Calculated properties

Q: What does DFT (r2SCAN) give for ScGaN2 (space group Pmc21)?
A: The electronic contribution to the dielectric constant is 5.94, the lowest Γ-point optical vibrational wavenumber is 117 cm⁻¹, the highest zone-centre vibrational frequency including the LO shift is 749 cm⁻¹ and the mean polar phonon frequency is 461 cm⁻¹.

Q: What does DFT (r2SCAN) give for BeGaAsTe (space group R3m)?
A: The electronic contribution to the dielectric constant is 9.21.